DFT results

[G₀W₀@r2SCAN, with spin-orbit coupling where it matters, averaged at 300 K, over all directions] PdSSi (P213, no. 198): mean electron mass by G0W0 = 1.53 mₑ